DFT results

DFT-LDA gives perovskite LaAlO3 ((111) film at +2% biaxial strain, space group R-3c, pseudocubic axes a ≤ b ≤ c) (remark: the same calculation in PBEsol on the r2SCAN+rVV10 structure missed its lab check) an electronic dielectric constant along a of 4.73, a bb component of the electronic dielectric tensor of 4.73 and a clamped-ion dielectric constant in the c direction of 4.73.
GGA-PBEsol predicts that anatase TiO2 with 1 Ti replaced by Zr in a supercell of 8 formula units ((001) film at -2% biaxial strain, space group P2, the ideal anatase cell's axes a ≤ b) (remark: the same calculation in PBEsol on the r2SCAN+rVV10 structure missed its lab check; its symmetry isn't settled) has an electronic dielectric constant along a of 6.49, a bb component of the electronic dielectric tensor of 6.49 and a clamped-ion dielectric constant in the c direction of 5.82.
GGA-PBEsol gives TiO2 (anatase) ((112) epilayer, biaxial strain +2%, SG C2/c, parent anatase axes, a ≤ b) (remark: the same calculation in PBEsol on the r2SCAN+rVV10 structure missed its lab check) an electronic dielectric constant along a of 6.87, a bb component of the electronic dielectric tensor of 6.87 and a clamped-ion dielectric constant in the c direction of 6.34.
PBEsol on r2SCAN+rVV10 geometries gives rutile-phase TiO2 doped substitutionally with 1 B in place of Ti and interstitially with 1 H per 8 formula units (lowest-energy arrangement identified, zero stress, space group P1, ideal rutile cell setting with a ≤ b) (remark: this method missed its lab check) an electronic dielectric constant along a of 6.30, a bb component of the electronic dielectric tensor of 6.23 and a clamped-ion dielectric constant in the c direction of 7.41.
DFT-LDA predicts that rutile TiO2 with 1 Ca for Ti and 1 O vacancy in 16 formula units (lowest arrangement found, stress-free, space group Fmm2, the ideal rutile cell's axes a ≤ b) (remark: the same calculation in PBEsol on the r2SCAN+rVV10 structure missed its lab check; the rutile cell can't hold a distortion that may lower it) has an electronic dielectric constant along a of 6.64, a bb component of the electronic dielectric tensor of 6.64 and a clamped-ion dielectric constant in the c direction of 7.74.
DFT-LDA gives rutile-phase TiO2 doped substitutionally with 1 Al in place of Ti and interstitially with 1 Li per 16 formula units (lowest-energy arrangement identified, zero stress, space group Cm (No. 8), axes of the ideal rutile cell with a ≤ b) (remark: the same calculation in PBEsol on the r2SCAN+rVV10 structure missed its lab check; the rutile cell can't hold a distortion that may lower it) an electronic dielectric constant along a of 6.70, a bb component of the electronic dielectric tensor of 6.71 and a clamped-ion dielectric constant in the c direction of 8.08.
PBEsol on r2SCAN+rVV10 geometries gives TiO2 (anatase, 8 f.u.) with Ti partially replaced by 2 Sc and 1 W (configuration: lowest energy found, stress: zero, space group: Cm, axes: ideal anatase with a ≤ b) (remark: this method missed its lab check) an electronic dielectric constant along a of 6.09, a bb component of the electronic dielectric tensor of 5.94 and a clamped-ion dielectric constant in the c direction of 5.55.
r2SCAN+rVV10 predicts that Ruddlesden-Popper Sr3Ti2O7 with 2 Ba for Sr in 2 formula units (lowest arrangement found, stress-free, space group I4/mmm, the ideal Ruddlesden-Popper cell's axes a ≤ b) (remark: not checked against measurements; from finite fields, so perhaps 2-3% low) has an electronic dielectric constant along a of 5.08, a bb component of the electronic dielectric tensor of 5.08 and a clamped-ion dielectric constant in the c direction of 4.86.
DFT-LDA predicts that the layered Ruddlesden-Popper perovskite Ca3Zr2O7 ((001) film at +2% biaxial strain, space group Cmc21, the ideal Ruddlesden-Popper cell's axes a ≤ b) (remark: the same calculation in PBEsol on the r2SCAN+rVV10 structure missed its lab check) has an electronic dielectric constant along a of 4.42, a bb component of the electronic dielectric tensor of 4.42 and a clamped-ion dielectric constant in the c direction of 4.27.
GGA-PBEsol predicts that RP-phase Sr3Ti2O7 co-doped with 2 K at the Sr site and 2 Ta at the Ti site per 2 f.u. (lowest arrangement found, stress-free, space group C2, the ideal Ruddlesden-Popper cell's axes a ≤ b) (remark: the same calculation in PBEsol on the r2SCAN+rVV10 structure missed its lab check) has an electronic dielectric constant along a of 4.90, a bb component of the electronic dielectric tensor of 4.90 and a clamped-ion dielectric constant in the c direction of 4.47.
DFT-LDA predicts that an anatase TiO2 supercell of 8 formula units with 4 Ti replaced by Al and 2 O vacancies (lowest-energy configuration found, zero stress, space group P1, axes of the ideal anatase cell with a ≤ b) (remark: the same calculation in PBEsol on the r2SCAN+rVV10 structure missed its lab check; the anatase cell is probably only metastable; the anatase cell is partly reconstructed) has an electronic dielectric constant along a of 4.11, a bb component of the electronic dielectric tensor of 4.21 and a clamped-ion dielectric constant in the c direction of 4.65.
PBEsol on r2SCAN+rVV10 geometries gives the layered Ruddlesden-Popper perovskite Sr2TiO4 (I4/mmm film, (001) orientation, biaxial strain of +2%, a ≤ b along the ideal Ruddlesden-Popper axes) (remark: this method missed its lab check) an electronic dielectric constant along a of 5.07, a bb component of the electronic dielectric tensor of 5.07 and a clamped-ion dielectric constant in the c direction of 4.84.